Calculated properties

With HSE06-D3(BJ)//r2SCAN+rVV10 with a CCSD(T) cluster correction, we obtain for the reaction O-GaEt2* + H2 → O-GaHEt* + C2H6 (co-reactant's ligand exchange; following O-H* + GaEt3 → O-GaEt2* + C2H6; the grafted Ga is bonded to one O and one OH of the surface) on α-cristobalite SiO2(101) with 4.9 single silanols per nm² (1.63 nm² cell) (remark: not checked against measurements) an adsorption energy before reaction (negative if bound) of -0.08 eV, a reaction energy (from the separated reactants to the separated products) of -0.39 eV, a reaction energy (from the separated reactants to the adsorbed products, before desorption) of -0.66 eV and a desorption energy of the gaseous product of 0.27 eV.

Calculations on the reaction O-H* + HfCl4 → O-HfCl3* + HCl (first ligand exchange) on chlorinated α-Al2O3(0001) (terminal Cl density 5.1 nm⁻², bridging OH density 5.1 nm⁻²) (periodic cell with a 1.37 nm² cross section) with r2SCAN+rVV10 (remark: not checked against measurements) yield an adsorption energy before reaction (negative if bound) of -0.36 eV, a reaction energy (from the separated reactants to the separated products) of 1.34 eV, a reaction energy (from the separated reactants to the separated products, at the best site found) of 0.92 eV and a reaction energy (from the separated reactants to the adsorbed products, before desorption) of 1.56 eV.

With ωB97M-V//r2SCAN+rVV10, we obtain for the reaction O-H* + Ta(NtBu)(NEt2)3 → O-Ta(NtBu)(NEt2)2* + HNEt2 (first ligand exchange) on amorphous Ta2O5 with an areal OH density of 4.7 groups/nm² (1.27 nm² slab cell) (remark: not checked against measurements; one patch of a glass that a learned potential made) an adsorption energy before reaction (negative if bound) of -1.70 eV, a reaction energy (from the separated reactants to the separated products) of -1.91 eV, a reaction energy (from the separated reactants to the separated products, at the best site found) of -2.24 eV, a reaction energy (from the separated reactants to the adsorbed products, before desorption) of -2.80 eV and a desorption energy of the gaseous product of 0.89 eV.

With ωB97M-V//r2SCAN+rVV10, we obtain for the reaction OH* + H2O2 → OOH* + H2O (surface group's replacement) on β-phase Ga2O3(010) surface after hydroxylation, with areal densities of 5.8 nm⁻² for terminal OH and 5.8 nm⁻² for bridging OH (1.37 nm² slab cell) (remark: not checked against measurements) an adsorption energy before reaction (negative if bound) of -1.00 eV, a reaction energy (from the separated reactants to the separated products) of 0.40 eV, a reaction energy (from the separated reactants to the separated products, at the best site found) of -0.19 eV, a reaction energy (from the separated reactants to the adsorbed products, before desorption) of -0.82 eV and a desorption energy of the gaseous product of 1.22 eV.